DFT results

Within rev-vdW-DF2//r2SCAN+rVV10, OH/H-terminated GaN(10$\bar{1}$0) (OH on every top Ga, H on every top N) with 1.0 HF nm⁻² adsorbed (0.99 nm² cell) (remark: a rebuilt layer, which a real surface needn't reach) is found to have a vacuum level shift relative to the unmodified surface, referenced to the electrostatic potential deep in the slab of 0.06 eV.
Within r2SCAN+rVV10, the reaction SiH3Cl(g) → SiH2Cl* + H* (dissociative adsorption) at facing atoms of two dimer rows (bare Si and bare Si) on (001)-oriented silicon with a clean 2×1 surface (2.36 nm² cell) (remark: this method missed its lab check on barriers) is found to have an activation energy E$_{a}$ measured from the adsorbed state of 0.10 eV and an effective barrier (largest climb from any state to a later one along the reaction path) of 0.10 eV.